Computed values

Calculations on the saddle point for gas-phase formation of GeH3SiHF2 from GeH4 and SiF2 by insertion (singlet path) with ωB97X-D3(BJ) yield a bond-breaking Ge···H distance of 1.84 Å, a MBO(Ge–H) for the breaking bond of 0.37, an interatomic distance R(Ge-Si) of the incipient bond of 2.44 Å, a Mayer bond order between the bond-forming Ge and Si atoms of 0.80, an interatomic distance R(Si-H) of the incipient bond of 1.74 Å and a Mayer bond order between the bond-forming Si and H atoms of 0.55.
Calculations on an intermediate species in the vapor-phase oxidative addition Mo(CO)5 + GeH4 → MoH(GeH3)(CO)5 (singlet, with both the old and the new bonds) with ωB97X-D3(BJ) yield a Ge-H internuclear distance for the bond broken in going from reactants to products of 1.65 Å, a bond order (Mayer) of the Ge–H bond broken on going from reactants to products of 0.54, a Mo-Ge internuclear distance for the bond formed in going from reactants to products of 2.82 Å, a bond order (Mayer) of the Mo–Ge bond formed on going from reactants to products of 0.40, a Mo-H internuclear distance for the bond formed in going from reactants to products of 1.85 Å and a bond order (Mayer) of the Mo–H bond formed on going from reactants to products of 0.38.